compound & system & theory & remark & E$_{vac}$ − E$_F$ [eV] \\
\hline
MoReTe$_4$ & 2D form & DFT (PBE) & - & 4.4 \\
WPt$_2$Se$_6$ & 2D form & DFT (PBE) & - & 4.5 \\
TaMoS2Se2 & sheet & DFT (r2SCAN) & - & 5.7 \\
MoTe$_2$ & 2D form, uniaxial strain of +2% in the sheet plane, transverse to the shortest primitive vector, no Poisson relaxation & DFT (PBE) & - & 4.5 \\
MoVS$_4$ & 2D form, uniaxially strained in-plane by -1%, normal to a shortest lattice vector & DFT (r2SCAN) & - & 6.1 \\
WSSe & 2D form & DFT (PBEsol) & doubtful & 4.3 \\
IrO$_2$ & 2D form, biaxial strain ε$_∥$ = +1% & DFT (r2SCAN) & - & 6.7 \\
Hf$_2$TaSe$_6$ & 2D form, biaxial strain ε$_∥$ = +3.2% & r2SCAN+rVV10 & - & 5.0 \\
PbSnGeTe$_4$ & 2D form, biaxial strain ε$_∥$ = +0.8% & DFT (PBE) & doubtful & 5.1 \\
MoS$_2$ & 2D form & DFT (PBE) & - & 5.8 \\
NbSe$_2$ & 2D form, biaxial strain ε$_∥$ = +1.5% & DFT (r2SCAN) & - & 5.8 \\
VSe$_2$ & 2D form & AM05 & - & 5.0 \\
Nb2Se3Te & sheet & DFT (LDA) & doubtful & 5.7 \\
WNbSe4 & sheet & PBEsol+SOC & - & 5.5 \\
ordered NbSe$_{0.5}$Te$_{1.5}$ & 2D form, uniaxial ε = -0.8% along the shortest lattice translation & PW91 & - & 5.1 \\
WHfS$_4$ & 2D form, same cell size and shape as WMoS$_4$ & DFT (PBEsol) & - & 5.9 \\
WPt$_2$S$_6$ & 2D form & DFT (PBEsol) & - & 5.0 \\
NbWS$_2$Te$_2$ & 2D form, biaxial strain ε$_∥$ = -0.5% & MS2 & doubtful & 4.9 \\
ZrSeTe & 2D form, uniaxially strained in-plane by -2%, normal to a shortest lattice vector & DFT (PBEsol) & doubtful & 4.9 \\
ZrSnSe$_4$ & 2D form, biaxial strain ε$_∥$ = +1.5% & DFT (PBEsol) & - & 6.1 \\
ordered SnS0.25Se0.25Te0.5 & ultrathin sheet, with the lattice vectors of Ge4SSeTe2 & hybrid DFT (HSE06) & doubtful: this k-mesh is coarse for a metal & 3.6 \\
SnZrSe$_2$Te$_2$ & 2D form, biaxial strain ε$_∥$ = -1.2% & DFT (PBEsol) & - & 5.5 \\
Hf2ZrSnSe8 & sheet, +1% biaxial strain in its plane & DFT (LDA) & - & 5.9 \\
NbMoSe$_3$Te & 2D form & DFT (r2SCAN) & doubtful & 5.6 \\
WTe$_2$ & 2D form & hybrid DFT (HSE06) & doubtful: this k-mesh is coarse for a metal & 4.6 \\
Cr$_3$Se$_4$ & 2D form & DFT (PBEsol) & - & 5.1 \\
TaMoSe4 & sheet & RPBE & - & 5.4 \\
ordered GeS$_{0.5}$Se$_{1.5}$ & 2D form & DFT (PBE) & doubtful & 5.5 \\
C & 2D form & DFT (r2SCAN) & doubtful & 4.3 \\
WSnTe$_4$ & 2D form & hybrid DFT (HSE06) & doubtful: this k-mesh is coarse for a metal & 4.9 \\
CuO & sheet & WC & - & 4.9 \\
CoTe$_2$ & 2D form, biaxial strain ε$_∥$ = -1% & revPBE & - & 4.7 \\